[RPBE//r2SCAN+rVV10] OH-terminated SiO2(101) (α-cristobalite, single silanols, 4.9 OH nm⁻²), etch step (*O)3Si(CH3) + OH(g) → (*O)3Si(CH2•) + H2O(g) (OH• taking H), 1.63 nm² supercell (remark: r2SCAN+rVV10 missed its lab check on barriers; a barrierless path may exist; semilocal DFT tends to lower or remove radicals' barriers): activation barrier (from the adsorbed state) = -0.01 eV, transition-state energy (relative to the separated reactants) = -0.28 eV, reverse barrier (from the adsorbed products) = 0.77 eV, overall barrier (largest rise from any state to a later one, desorption included) = 0.32 eV